Task: estimate the rev-vdW-DF2//r2SCAN+rVV10 result for the reaction SiH2Cl2(g) → SiHCl2* + H* (dissociative adsorption; SiHCl2 goes to the Ge atom and H to the Si atom) at neighbouring atoms of two dimers in one row (bare Si and bare Ge) on clean Si(001)-(2×1) surface (2.36 nm² supercell) (remark: not checked against measurements; the path was followed in a higher electronic state).
Answer: product energy referenced to the separated reactants -1.53 eV

Task: estimate the r2SCAN+rVV10 result for the reaction [C6H13S]* + MoCl5 → Cl* + [C6H13S]MoCl4 at a full inhibitor layer of hexanethiol (bound by HexSH → C6H13S* + ½ H2; 5.6 per nm²), less one molecule per cell, on clean TiN (100) facet (surface cell area 1.78 nm²) (remark: not checked against measurements).
Answer: overall reaction energy, separated reactants to separated products -0.25 eV

Task: estimate the r2SCAN+rVV10//rev-vdW-DF2 result for the dissociation of adsorbed CoH(PF$_3$) into adsorbed Co(PF$_3$) and H on the Co/Si-terminated CoSi(100) surface (remark: this method puts whole depositions too far uphill; the energy of spin polarization is rev-vdW-DF2's; the slab's lower magnetic state isn't used).
Answer: reaction energy relative to isolated adsorbed species, without coadsorbate interactions 0.43 eV

Task: estimate the optB88-vdW//rev-vdW-DF2 result for CH$_2$NH* dissociation into CH$_2$* and NH* on Ru(10$\bar{1}$1) (remark: not checked against measurements).
Answer: reaction energy relative to isolated adsorbed species, without coadsorbate interactions -0.68 eV

Task: estimate the r2SCAN+rVV10 result for the reaction O-H* + Hf(MeCp)2Me(OMe) → O-Hf(MeCp)2(OMe)* + CH4 (Hf(MeCp)2Me(OMe) = methoxo(methyl)bis(methylcyclopentadienyl)hafnium) at a full inhibitor layer of trimethoxy(propyl)silane (bound by Si(nPr)(OMe)3 + H* → SiC5H13O2* + CH4O; 2.5 per nm²), less one molecule per cell, on amorphous HfO$_2$ film surface with an areal OH density of 6.7/nm² (surface cell area 1.19 nm²) (remark: not checked against measurements; one patch of a glass that a learned potential made).
Answer: ΔE$_r$ for forming the adsorbed products from the non-interacting reactants -1.27 eV and overall reaction energy, separated reactants to separated products -1.31 eV

Task: estimate the optB88-vdW//rev-vdW-DF2 result for MoO$_2$(C$_2$H$_5$)Cl* dissociation into MoO$_2$Cl* and C$_2$H$_5$* on Mo(110) (remark: this method puts whole depositions too far uphill).
Answer: reaction energy relative to isolated adsorbed species, without coadsorbate interactions -0.32 eV

Task: estimate the HSE06-D3(BJ)//r2SCAN+rVV10 result for the reaction O-SiH2I* + H → O-SiH2* + HI (ligand's removal by a hydrogen atom; following O-H* + SiH2I2 → O-SiH2I* + HI; the grafted Si is bonded to one O of the surface) on α-cristobalite SiO$_2$(101) with a single-silanol density of 4.9 nm⁻² (cell area 1.63 nm²) (remark: not checked against measurements).
Answer: overall reaction energy ΔE (isolated reactants → isolated products) 0.46 eV

Task: estimate the rev-vdW-DF2 result for chain-C6(ad) → CCCC(ad) + C2(ad) on rhodium (211) (chain-C6: a chain of bare carbon atoms) (remark: not checked against measurements).
Answer: reaction energy relative to isolated adsorbed species, without coadsorbate interactions -0.72 eV

Q: What does r2SCAN+rVV10 give for the etch step *Zn + *OH + HF(g) → *Zn-F + H2O(g) (HF turning OH into H2O; once the site has reacted with 1 HF) on bare wurtzite ZnO(10-10) (1.34 nm² cell) (remark: not checked against measurements)?
A: The overall reaction energy (isolated reactants to isolated products) is -0.17 eV.

Q: What does ωB97M-V//r2SCAN+rVV10 give for the reaction Si(nPr)(OMe)3 → Si(nPr)(OMe)2* + OMe* (opening one of the surface's Si-Si bonds; Si(nPr)(OMe)3 = trimethoxy(propyl)silane) on Si(100)-(2×1), with one H on each dimer atom (1.18 nm² cell) (remark: not checked against measurements)?
A: The ΔE$_r$ for forming the adsorbed products from the non-interacting reactants is -0.10 eV.

Task: estimate the RPBE//rev-vdW-DF2 result for the reaction SiBrI* → SiBr* + I* on Si/Ti-terminated C54-TiSi2(131) (axes a < b < c) (remark: not checked against measurements; a bond is so stretched that an adsorbate may be little more than its pieces).
Answer: reaction energy relative to isolated adsorbed species, without coadsorbate interactions 0.36 eV

Task: estimate the rev-vdW-DF2//r2SCAN+rVV10 result for the reaction Mo(C6H6)2 → C12H11Mo* + H* (by C-H scission) at a full inhibitor layer of acetic acid (bound by AcOH → C2H3O2* + ½ H2; 7.4 per nm²), less one molecule per cell, on clean W(110) (surface cell area 1.48 nm²) (remark: not checked against measurements; a product has no bond to the surface, and might desorb; a structure isn't fully relaxed).
Answer: ΔE$_r$ for forming the adsorbed products from the non-interacting reactants 1.22 eV